DFT results

amorphous InGaZnO4, In atom (bonded to 5 O; 3.53 Å from the defect) at an O vacancy holding two H (charge 0; as two H on metals; the missing O was bonded to 2 In and 1 Zn; nearest metals In at 2.0 Å, In at 2.4 Å, Zn at 3.2 Å, Ga at 3.3 Å and Ga at 3.6 Å) by LAK on r2SCAN geometries (remark: such values missed their lab check, which had only other elements; a learned potential made the glass) → quadrupole coupling C_Q of ¹¹⁵In 241 MHz